DFT results

Within HSE06 on r2SCAN geometries, an In atom (bonded to 6 O; 3.59 Å from the defect) at an O vacancy holding one H (charge -1; as H on metal; the missing O was bonded to 1 Ga and 2 Zn; nearest metals In at 1.6 Å, In at 1.8 Å, Zn at 1.9 Å, Zn at 3.5 Å and In at 3.6 Å) in amorphous In-Ga-Zn oxide (In:Ga:Zn = 5:1:3) (remark: such values missed their lab check, which had only other elements; a learned potential made the glass; it may ionize in a larger cell; metals trap two of the electrons, and in HSE06 such forms are almost never as stable as charge +1) is found to have a quadrupole coupling constant C_Q of ¹¹⁵In of -237 MHz. Within DLPNO-CCSD(T)/CBS//B3LYP-D4 plus ωB97M-V/SMD solvation, aqueous-phase Si–O bond scission in the SiO2 model cluster SiF3-OSiH3 by H2O with the assistance of F⁻ (plus 3 explicit H2O, etchant conc. 1 M, proceeding associatively) (remark: this method missed its lab check; in ωB97M-V/SMD it lies below a neighboring minimum, so is no barrier from that side) is found to have a ΔG‡ of TS3 (step with 2 H transfers) with respect to the separated reactants at 25 °C of 19.6 kJ mol⁻¹ and a free energy at 25 °C of the 5th transition state, with 3 H transfers, taking the separated reactants as zero of 36.2 kJ mol⁻¹.